Computed values

monoclinic hafnium oxide, interstitial copper (Cu_{i}), charge 0, spin 1/2, about C1 symmetry, nucleus: Hf with 7 O at 2.04 to 2.29 Å, 4.29 Å from the atom with the most spin
functional: HSE06 hybrid DFT
remark: hardly checked against measurements for such a metal; this charge is never the stable one; the orbital term is left out, and may be large; the isotropic part lacks core polarization
hafnium-177 hyperfine interaction tensor eigenvalue closest to zero: 40.5 MHz
¹⁷⁷Hf A-tensor eigenvalue of intermediate magnitude: 41.3 MHz
¹⁷⁷Hf principal hyperfine coupling constant (largest in magnitude): 44.5 MHz